First-principles data

Within Stillinger-Weber (force field), Zn2TeSe in P-4m2 is found to have a volume of 26 Å³ per atom.
Within Stillinger-Weber (force field), rhombohedral Cd3ZnS3Se in R3m, rhombohedral (+2.4% biaxial strain in the (10-10) plane) is found to have a volume of 25 Å³ per atom.
Sn4Ge3Si5 in Cm (-1% biaxial strain in the (010) plane) was studied in DFT-LDA, where its volume equals 26 Å³ per atom.
Cs2LiAsI6 in P4/mmm (+1% biaxial strain in the (001) plane) was studied in DFT (PBE), where its volume equals 44 Å³ per atom.
Within rev-vdW-DF2, rhombohedral Sc3SbTe6 in R3m, rhombohedral is found to have a volume of 30 Å³ per atom.
Within DFT-LDA, trigonal Si8C7Ge in P3m1, trigonal is found to have a volume of 12 Å³ per atom.
Within DFT (PBE), monoclinic W7Mo in C2/m, monoclinic (+0.5% biaxial strain in the (001) plane) is found to have a volume of 16 Å³ per atom.
Within DFT (PBE), W3MoGe2Si6 in C2/m is found to have a volume of 14 Å³ per atom.
trigonal GeSi2C2Sn in P3m1, trigonal was studied in rev-vdW-DF2, where its volume equals 15 Å³ per atom.
hexagonal Zn2Sn3O8 in P6_3mc, hexagonal (-3% biaxial strain in the (0001) plane) was studied in rigid-ion Morse (force field), where its volume equals 12 Å³ per atom.
Within r2SCAN meta-GGA, orthorhombic Ti2ZrNbGe2Si6 in C222, orthorhombic (+1.6% biaxial strain in the (010) plane) is found to have a volume of 16 Å³ per atom.
Within PET-OMat-S (machine-learned potential), cubic FeRu in Fd-3m, cubic (remark: not the ground state) is found to have a volume of 13 Å³ per atom.